First-principles data

According to transition-state theory on optB88-vdW//r2SCAN+rVV10, bis(ethylcyclopentadienyl)ruthenium adsorbed on a full inhibitor layer of aniline (bound by aniline → C6H6N* + ½ H2; 1.9 per nm²), less one molecule per cell, on clean (0001) surface of ruthenium (in-plane cell area 1.57 nm², pressure of the gas 10 Pa) (remark: not checked against measurements; with estimated vibrations) has a log10 of the fractional coverage of physisorbed or chemisorbed intact molecules in equilibrium with the gas at 250 °C, not counting reactions of 0.0.

At the rev-vdW-DF2 level, the fragmentation of adsorbed AlH(CH3)2F into AlH(CH3)F and CH3 adspecies on Al-terminated RuAl(100) (remark: this method puts whole depositions too far uphill) shows an energy change of the surface reaction, each species adsorbed on its own of 0.00 eV.

According to harmonic transition-state theory on r2SCAN+rVV10//rev-vdW-DF2, chlorine transfer from SiH2Cl2* to the Sc/Si-terminated ScSi(010) surface (c < a < b axis convention) to give SiH2Cl* and Cl* (remark: the same calculation in rev-vdW-DF2 missed its lab check on barriers; it probably has a faster way to split; no saddle was found on the path) has a log10 of the forward rate constant in s⁻¹ at 200 °C of 13.0, a log10 of the forward rate constant in s⁻¹ at 300 °C of 13.1, a log10 of the forward rate constant in s⁻¹ at 400 °C of 13.1 and a log₁₀ of the surface reaction probability per collision from the gas phase at 300 °C of 0.0.

At the r2SCAN+rVV10 level, a free-standing (011) film of 5 cation layers cut from polar orthorhombic (Pca21) Hf0.5Zr0.5O2 (polar axis c, Hf and Zr in alternate planes, bare) (remark: not checked against measurements; includes the effect of the field from its faces' net charge; it may have no barrier to the lower form; only metastable) shows a slab energy in excess of the bulk crystal divided by the total area of both surfaces of 2.019 J/m^2, an E_rel (reference: bulk monoclinic P21/c) of 983.5 meV per cation and an E − E_min (E_min: lowest energy found for this film) of 32 meV per cation.